Computed values

Task: estimate the PET-OMat-S (machine-learned potential) result for Co1 Fe1 Ni1 (space group P3m1, No. 156).
Answer: volume per atom 11.1 Å^3/atom

Q: What does PBE give for Ga1 In1 N2 (space group Cm, No. 8)?
A: The volume per atom is 13.8 Å^3/atom.

Task: estimate the PBE result for Hf3Ta3Ti2 (space group Pmma) (2 + 2 superlattice).
Answer: volume per atom 19.5 Å^3/atom

Task: estimate the Stillinger-Weber (force field) result for Cd1 Hg1 S1 Te1 (space group P3m1, No. 156).
Answer: volume per atom 29.1 Å^3/atom

Q: What does PBEsol give for Nb1 O8 Ta1 Y2 (space group P-1, No. 2) (superlattice, 2/2 stacking)?
A: The volume per atom is 12.1 Å^3/atom.

Task: estimate the EAM (force field) result for Au2 Pd1 Pt1 (space group P-6m2, No. 187) (superlattice, 1/1 stacking).
Answer: volume per atom 16.0 Å^3/atom

Task: estimate the PBEsol result for C2 Nb2 S2 Sb1 Ta1 (space group Pmn21, No. 31) (superlattice, 2/2 stacking).
Answer: volume per atom 14.3 Å^3/atom

Task: estimate the PBE result for O6 Pb2 Ru1 Zr1 (space group R3m, No. 160).
Answer: volume per atom 13.7 Å^3/atom